## Ge(100)-(2×1):H,SH in which every dimer carries one SH and one H and every SH sits on the same side of the row, etch step (*Ge)2(*GeH)Ge(SH) + H2O(g) + H2O(g) → (*Ge)2Ge(OH)(SH) + *GeH2 + H2O(g) (H2O breaking the Ge-Ge dimer bond, with a second H2O as the proton's relay), at a site where one Ge atom starts bonded to S at 2.26, Ge at 2.45, Ge at 2.46, Ge at 2.50 Å, 1.28 nm² cell
r²SCAN+rVV10 results
new germanium–oxygen bond length in the product: 1.81 Å
new germanium–hydrogen bond length in the product: 1.53 Å